We ran r²SCAN+rVV10 on a-In0.17Te0.75Se0.08 (remark: a learned potential made the glass) and found that its harmonic heat capacity (500 K) is 0.203 J/(g K) and its harmonic heat capacity (600 K) is 0.204 J/(g K).
When a-Ag0.24Se0.76 is calculated with r²SCAN+rVV10 (remark: a learned potential made the glass), the harmonic heat capacity (100 K) is 0.224 J/(g K), the harmonic heat capacity (150 K) is 0.255 J/(g K), the harmonic heat capacity (200 K) is 0.269 J/(g K), the harmonic heat capacity (250 K) is 0.276 J/(g K), the harmonic heat capacity (300 K) is 0.280 J/(g K) and the harmonic heat capacity (400 K) is 0.285 J/(g K).
When a-Zr0.67Ge0.05Te0.28O2 is calculated with r²SCAN+rVV10 (remark: a learned potential made the glass), the harmonic heat capacity (100 K) is 0.181 J/(g K), the harmonic heat capacity (150 K) is 0.272 J/(g K), the harmonic heat capacity (200 K) is 0.342 J/(g K), the harmonic heat capacity (250 K) is 0.394 J/(g K), the harmonic heat capacity (300 K) is 0.431 J/(g K) and the harmonic heat capacity (400 K) is 0.479 J/(g K).
When a-B0.45Al0.32P0.23O1.73 is calculated with r²SCAN+rVV10 (remark: a learned potential made the glass), the harmonic heat capacity (500 K) is 1.06 J/(g K) and the harmonic heat capacity (600 K) is 1.14 J/(g K).